First-principles data

Crystal; Space group; System; Theory; Result
WTaAl10; P312; -; PET-OMat-S (machine-learned potential); ΔHf -0.16 eV atom⁻¹
Y₂Hf₂O₅Se₂; #139; under 4 GPa; optB88-vdW; V/N 16.9 Å³ per atom